First-principles data

PBEsol gives La2Rh4FeSb3 (space group P-4m2, #115) a formation energy of -0.72 eV per atom.